Crystal; Space group; Case; Theory; Remark; Result
thermal ALD of Rh on Rh(111) from Rh(C2H4)2Cp, then N2O; -; doses: 10 Pa for 2 s then 100 Pa for 10 s, with 5 s purges; a mean-field microkinetic model on rev-vdW-DF2 (worse than guessing on published processes); "this model missed its lab check; the model has no sink for the precursor's carbon, so any that stays limits growth; the precursor may go on decomposing, so the real window may end far lower; the film may be impure"; T_min of the ALD window (scan range 50–400 °C) 275 °C
gas-phase ion-pair formation e⁻ + WF5(NHtBu) → WF5⁻ + NHtBu⁺ (rearranged) + e⁻; -; -; B2GP-PLYP-D3(BJ)//ωB97X-D3(BJ); not checked against measurements; thermochemical threshold at 0 K 6.13 eV
the aqueous conversion of [SiO2F2]²⁻ (tetrahedral, singlet) to [SiOF2(OH)2]²⁻ (trigonal bipyramidal, singlet); -; balanced by liquid water; r²SCAN-D4/SMD//B3LYP-D4 with no outer waters; not checked against measurements; standard Gibbs free energy change at 25 °C 11.3 kJ/mol
amorphous Al2O3 with 7.2 OH per 100 Å² of surface; -; tetrakis(dimethylamido)titanium adsorbed, 1.11 nm² surface unit cell; transition-state theory on rev-vdW-DF2//r²SCAN+rVV10; "not checked against measurements; one patch of a glass that a learned potential made; the slab has a lower form"; "molecular desorption activation energy from the local Arrhenius slope at 250 °C 1.17 eV; log10 of the first-order rate constant for molecular desorption in s⁻¹ at 150 °C 8.3; log10 of the first-order rate constant for molecular desorption in s⁻¹ at 250 °C 11.0; log10 of the first-order rate constant for molecular desorption in s⁻¹ at 350 °C 12.8"
gas-phase electron-impact dissociative ionization e + PtI3 → PtI2⁺ + I + 2e; -; -; r²SCAN-D4//ωB97X-D3(BJ); "not checked against measurements; includes a large, rough spin-orbit shift"; thermochemical threshold at 0 K 10.74 eV
unpassivated, adsorbate-free Si(001) surface, 2×1; -; "reaction AsH3(g) → AsH2* + H* (dissociative adsorption; AsH2 goes to the Si atom and H to the Ge atom) at neighbouring atoms of two dimers in one row (bare Si and bare Ge), surface cell area 2.36 nm²"; HSE06-D3(BJ)//r²SCAN+rVV10; "r2SCAN+rVV10 missed its lab check on barriers; a state with two lone dangling bonds may have a lower, spin-polarized form"; "ΔE‡ (from the adsorbed state) 0.48 eV; transition state energy with respect to the isolated reactants -0.70 eV; backward reaction barrier 1.29 eV"
transition state of the gas-phase protolysis Si(CH3)3(N(CH3)2) + HCOOH → Si(CH3)2(N(CH3)2)(OCHO) + CH4; -; along the singlet reaction coordinate; ωB97X-D3(BJ); -; "imaginary frequency magnitude 1079 cm⁻¹; Hirshfeld charge of the first reactant fragment 0.20 e"
amorphous SiO2 with 4.1 OH per 100 Å² of surface; -; "reaction O-[C2H6ClSi]* + MoO2Cl2 → O-MoOCl2(O[C2H6ClSi])* at a full inhibitor layer of dichlorodimethylsilane (bound by SiMe2Cl2 + H* → SiC2H6Cl* + HCl; 2.8 per nm²), 1.45 nm² surface unit cell"; rev-vdW-DF2//r²SCAN+rVV10; "not checked against measurements; one patch of a glass that a learned potential made; the slab has a lower form"; "TS energy relative to separated reactants 1.28 eV; barrier height measured from the adsorbed state 1.65 eV; energy of the adsorbed products relative to the separated reactants -0.23 eV"
Al vacancy on Al-terminated D023 Al3Zr(101); -; unreconstructed surface, lowest-energy termination; DFT-PBEsol; not checked against measurements; effective formation energy at 300 °C relative to the stoichiometric bulk crystal 0.43 eV
GaP; F-43m; Sc_Ga at the ISF on the (111) plane, net charge 0 e; HSE06 on r²SCAN geometries (VASP); not checked against measurements; ΔE_seg (site adjacent to the fault plane, nearest position, negative = segregation favored) -0.105 eV
low-density amorphous InGaZnO4 (5.53 g/cm³); -; "O atom (bonded to 1 In and 2 Ga; 3.17 Å from the defect) at interstitial H (charge +1; as a hydroxyl; nearest metals Zn at 2.5 Å, Zn at 2.5 Å, In at 2.8 Å, Zn at 3.4 Å and In at 3.5 Å)"; DFT-r2SCAN; "such values missed their lab check; a learned potential made the glass"; "NQCC C_Q for ¹⁷O 3.21 MHz; EFG asymmetry parameter η 0.84"
diamond cubic Si; Fd-3m; Pt on Si's site next to Sn on Si's site, net spin 1 μB at charge +1 and 0 μB at charge 0; DFT-HSE06; the spin is unsure; "configuration coordinate displacement ΔQ for the +1/0 transition 2.39 amu^½ Å; largest atomic displacement between the +1 and 0 charge states 0.11 Å"
NbAl3; I4/mmm; O_i defect, most stable position, O coordination: 5 Al + 1 Nb, O source: O2(g); DFT-r2SCAN; not checked against measurements; "solution energy E_sol excluding zero-point energy -1.57 eV; zero-point-corrected energy of solution ΔE_sol -1.56 eV"
P substituting for Ni at the (101) twin boundary in MnP-type NiSi; -; one solute atom per 1.01 nm²; DFT-PBEsol; "not checked against measurements; the fracture surfaces are metastable"; Rice-Wang change in work of separation per solute atom, solute at its most stable site on either fracture surface (negative if embrittling) -1.46 eV
RhSi; Pnma; (100)-oriented surface, outer planes as cut: Si/Rh2/Si/Si at depths of 0.0/1.0/2.1/2.8 Å, axes: 5.6 × 3.1 × 6.4 Å; RPBE//rev-vdW-DF2; not checked against measurements; WF 4.69 eV
H atom transfer from adsorbed CH3C(C)N to the Al-terminated Al3Ta(110) surface, leaving CH2C(C)N*; -; -; r²SCAN+rVV10//rev-vdW-DF2; the same calculation in rev-vdW-DF2 missed its lab check; energy barrier for the surface reaction from the adsorbed initial state 1.55 eV
hydroxylated (-111) surface of monoclinic HfO2 with 2.3 terminal and 2.3 bridging OH groups per nm²; -; "C atom (in C12H30HfN3; bonded to 2 H, N, C and Hf) of the adsorbed product of the step O-H* + Hf(NEt2)4 → O-Hf(NEt2)3* + HNEt2, surface concentration Γ = 0.76 nm⁻²"; HSE06 ΔSCF on r²SCAN+rVV10 geometries; "its lab check passed, but had no case like this; the product may have lower forms"; C 1s XPS peak position on a binding-energy scale zeroed at the adsorbate-free surface's vacuum level and calibrated with one measured line 290.77 eV
Ru4 cluster adsorbed on the bare theta-TaN(0001) surface with Ta termination; -; lowest in energy among the flat-lying isomers; DFT-PBEsol; -; "minimum Ru–Ru distance within the cluster 2.77 Å; shortest adsorbate–Ta(surface) distance 2.46 Å; net Bader charge of the cluster -2.75 e; Hirshfeld-partitioned net spin moment on the supported cluster 0.0 μB; adhesion energy from a single-point free-cluster reference at the supported geometry (positive if bound) 22.89 eV"
clean (110) surface of NiAl; -; "surface Ni atom (bonded to 6 Al and 4 Ni, and to I of the adsorbate; 0.1 Å below the adsorbate-free surface's top heavy atom; one of 2 alike) beside intact adsorbed TiI4, surface concentration Γ = 1.08 nm⁻²"; r²SCAN on r²SCAN+rVV10 geometries; at best metastable, as a reacted form is lower; "initial-state Bader charge of Ni (no core hole) -1.35 e; Bader charge on Ni in the core-hole state, including the charge of the hole -0.56 e"
amorphous 1:2:1 indium-gallium-zinc oxide; -; "Ga atom (neighbours O at 1.85, 1.86, 1.89 and 1.90 Å; nearest metal Zn at 2.79 Å; 2.99 Å from the defect) at interstitial H (charge 0; as H on metal; nearest metals Zn at 1.8 Å, Ga at 2.5 Å, Ga at 2.9 Å, Ga at 3.0 Å and Ga at 3.1 Å)"; DFT-r2SCAN; "a learned potential made the glass; this method's Ga and In couplings were 30 to 70% too small in two measured radicals; the isotropic part lacks core polarization; this form is never the stable one in HSE06"; "isotropic hyperfine parameter for ⁶⁹Ga -17.9 MHz; principal value of A(⁶⁹Ga) with the smallest magnitude -17.3 MHz; ⁶⁹Ga HFC tensor principal value of intermediate magnitude -18.0 MHz; largest-magnitude principal value of the ⁶⁹Ga hyperfine tensor -18.3 MHz"
In-Ga-O in the amorphous phase (In:Ga at. ratio 2:1); -; O atom (bonded to 2 In and 1 Ga at 1.86 to 2.10 Å), melt-quench model no. 1, without defects; DFT-r2SCAN; "such values missed their lab check; a learned potential made the glass"; "NQCC C_Q for ¹⁷O 5.54 MHz; EFG asymmetry parameter η 0.38"
splitting of adsorbed SiIN(C(CH3)(NCH3))(CH3) into surface-bound SiI and N,N'-dimethylacetamidinate fragments on the CoSi(100) face terminated by both cobalt and silicon; -; Me-amd: N,N'-dimethylacetamidinate; rev-vdW-DF2; "this method missed its lab check; an adsorbate has partly split; close to its periodic image, so may depend on the cell's size"; energy barrier for the surface reaction from the adsorbed initial state 0.06 eV
C2H5* → CH3* + CH2* on Al/Sc-terminated Al3Sc(111); -; -; rev-vdW-DF2; not checked against measurements; energy of reaction with all species adsorbed separately -0.26 eV
elementary step MoCl5* + * → MoCl4* + Cl* on Mo(321); -; -; optB88-vdW//rev-vdW-DF2; this method puts whole depositions too far uphill; energy of reaction with all species adsorbed separately -1.25 eV